First-principles data

We ran PBEsol on HSE06 geometries on a substitutional platinum atom in diamond-cubic Ge [Fd-3m] (at the measured lattice, charge +1, spin 1/2, about C3v symmetry, nucleus: Ge with 4 Ge at 2.45 Å, 6.14 Å from the atom with the most spin, mean of 3 alike) (remark: sensitive to the k-mesh; rough, as it's sensitive to the k-mesh; the isotropic part lacks core polarization) and found that its isotropic ⁷³Ge hyperfine constant is -17.3 MHz and its b(⁷³Ge) (hyperfine tensor with A∥ = a + 2b) is -1.09 MHz.